{"formula": "amorphous Si₃N₄ film surface with NH₂ and NH site densities of 4.3 and 4.3 nm⁻², respectively", "case": "chlorotrimethylsilane adsorbed, 1.16 nm² of surface per supercell", "xc": "ωB97M-V//r2SCAN+rVV10", "remark": "not checked against measurements; one patch of a glass that a learned potential made; the slab has a lower form", "energy of molecular adsorption, with negative values meaning bound [eV]": -0.61}
{"formula": "amorphous SiO₂ with 4.1×10¹⁴ OH/cm²", "case": "MoOF4 adsorbed on a full inhibitor layer of bis(dimethylamino)dimethylsilane (bound by SiMe2(NMe2)2 + H* → SiC4H12N* + C2H7N; 2.1 per nm²), 1.45 nm² of surface per supercell", "xc": "optB88-vdW//r2SCAN+rVV10", "remark": "not checked against measurements; one patch of a glass that a learned potential made; the slab has a lower form", "energy of molecular adsorption, with negative values meaning bound [eV]": -1.06}